Simulation summary

MS-B86bl run on Ru3WO8 (Immm) (remark: doubtful: it includes the strain energy of another functional's geometry) finished: formation energy = -1.12 eV per atom
r2SCAN+D3(BJ) run on cesium tellurite (P321) finished: formation energy = -1.65 eV per atom
r2SCAN+rVV10 run on RuPdSi2 (Pmc21) finished: formation energy = -0.62 eV per atom
HSE run on GeSi5C2 (Amm2) finished: formation energy = 0.34 eV per atom
DFT-LDA run on RhNi2Ag3 (P4/mmm) finished: formation energy = 0.30 eV per atom
WC run on 2H delafossite copper aluminum oxide (remark: doubtful: it includes the strain energy of another functional's geometry) finished: formation energy = -2.14 eV per atom
WC run on Mg2AsCl (P4/mmm) finished: formation energy = -0.96 eV per atom
OFR2 run on MnNi5 (P-6m2) (remark: doubtful) finished: formation energy = 0.05 eV per atom
r2SCAN+rVV10 run on ZrWS3Se (P3m1) finished: formation energy = -1.12 eV per atom
PET-OMat-S (machine-learned potential) run on Ta2Ti2CN (Imm2) finished: formation energy = -0.84 eV per atom
DFT-LDA run on Na2SrSnTe4 (I-42m) (remark: doubtful: it includes the strain energy of another functional's geometry) finished: formation energy = -0.82 eV per atom
HSE06+D3(BJ) run on CuAg7S4 (Cm) finished: formation energy = -0.08 eV per atom
r²SCAN run on Hf4ZnC2S (P-6m2) finished: formation energy = -1.08 eV per atom
MACE-MPA-0 (machine-learned potential) run on BaNiSnGe2 (I4mm) finished: formation energy = -0.43 eV per atom
SevenNet-l3i5 (machine-learned potential) run on HfAgPtPd (Pmmm) (remark: doubtful: it relaxed to a cell whose proportions differ from the given one's by over 8%) finished: formation energy = -0.62 eV per atom
SevenNet-l3i5+D3(BJ) (machine-learned potential) run on SrZrSi2O7 (Cmcm) finished: formation energy = -3.06 eV per atom